Simulation summary

1. aqueous-phase reaction of NH₃ with Si(SiH₃)(OH)₂-SiH₃ (Si cluster model) that breaks the Si-Si bond, 3 further explicit waters, etchant at 1 mol/L, associative path: PBE0-D3(BJ)/SMD//B3LYP-D4 (remark: this method missed its lab check; the change with temperature is unreliable) per-bond log10 TST rate (rate in s⁻¹) for 1 M etchant at T = 80 °C -1.9
2. the aqueous cleavage of the Si-C bond of Si(OSiH3)(OH)2-CH3 (a cluster model of a low-k organosilicate) by OH⁻, 3 further explicit waters, etchant at 1 mol/L, associative path: LC-ωPBE-D3(BJ)/SMD//B3LYP-D4 (remark: this method missed its lab check; the change with temperature is unreliable; B3LYP-D4 and ωB97M-V disagree, so the saddle may be misplaced) per-bond log10 TST rate (rate in s⁻¹) for 1 M etchant at T = 80 °C -9.1